Simulation summary

We ran r2SCAN meta-GGA on LaZn2AlGe (Imm2) and found that its room-temperature resistivity is 45 μΩ-cm. When rhombohedral SrCaBi₂O₆ (R3, rhombohedral) ((101̄0) in-plane biaxial strain of -1.5%) is calculated with r2SCAN meta-GGA, the total energy per atom referenced to zero strain is 2.945 meV atom⁻¹ and the mean in-plane normal stress in the tension-positive convention is -2.106 GPa. When CsRbGa2O4 (I-4) is calculated with r2SCAN+D4, the theoretical band gap E_g is 3.9 eV. We ran r2SCAN meta-GGA on RuRhGaGe (F-43m) (on the lattice of RuCoGaGe) and found that its room-temperature resistivity is 13 μΩ-cm. When tetragonal YRu₂Sb₂ (I4/mmm, tetragonal) is calculated with HSEsol (remark: without LO-TO splitting), the highest phonon wavenumber at q = 0 (without LO–TO splitting) is 279 cm⁻¹. When hexagonal Zr₄GaZnC₂ (P6̄m2, hexagonal) is calculated with PET-OMAD-S (machine-learned potential), the volume is 17 Å^3/atom. When orthorhombic Sr₂Ta₂O₇ (Cmcm, orthorhombic) ([100]–[001] shear strain: +2.25%) is calculated with optB88-vdW, the theoretical lowest direct band-gap energy E_dir is 2.949 eV. Experiment gives unstrained Sr2Ta2O7 (Cmcm) a band gap of 4.6 eV (powder). When triclinic AlIn₂GaS₂Se₄ (P1, triclinic) is calculated with DFT (PBEsol), the modulus of rigidity (Hill average) is 16.36 GPa, the aggregate Young's modulus Y (VRH) is 40.88 GPa, the ω_max(Γ) of the simulation cell is 471.0 cm⁻¹, the energy of mixing ΔE_mix (reference states: InGaSSe₂ and AlInSSe₂, both in space group Cc) is 0.524 meV atom⁻¹, the Voigt-Reuss-Hill Poisson ratio ν_VRH is 0.249 and the polycrystalline longitudinal sound velocity is 3.267 km/s. When trigonal NaLiBe₂P₂ (P3̄m1, trigonal) is calculated with HSE06 hybrid DFT, the theoretical band gap E_g is 2.2 eV. We ran r2SCAN meta-GGA on gurimite (Ba₃V₂O₈) ((0001) in-plane biaxial strain of -0.5%) and found that its theoretical band gap E_g is 4.2 eV. In the lab, unstrained Ba3V2O8 (rhombohedral, R-3m) shows an optical gap of 4.0 eV (fundamental absorption boundary, optical absorption). We ran DFT (PBEsol) on tetragonal Nb₂Ni (I4/mcm, tetragonal) ((100) in-plane biaxial strain of +1.6%) and found that its N(E) within ~0.2 eV of E_F is 1.186 states/eV per atom, its total energy per atom referenced to zero strain is 6.365 meV atom⁻¹ and its mean in-plane normal stress in the tension-positive convention is 4.190 GPa. When orthorhombic HfTi₂N₂ (Immm, orthorhombic) is calculated with PET-OMat-S (machine-learned potential), the lowest optical-branch frequency at the BZ center (negative for an imaginary mode) is 118.5 cm⁻¹.